Q: What does RPBE//rev-vdW-DF2 give for CH3CH(CH3)OH* → CH3C(CH3)OH* + H* on Mo(110) (remark: not checked against measurements)?
A: The Δ_rE for separately adsorbed species is 0.18 eV.

Task: estimate the optB88-vdW//rev-vdW-DF2 result for the step in which adsorbed CH3C(O)CHCHCHC and adsorbed O react to give adsorbed CH3C(O)CHCCHC and adsorbed OH on Ru(0001) (remark: not checked against measurements).
Answer: Δ_rE for separately adsorbed species 0.51 eV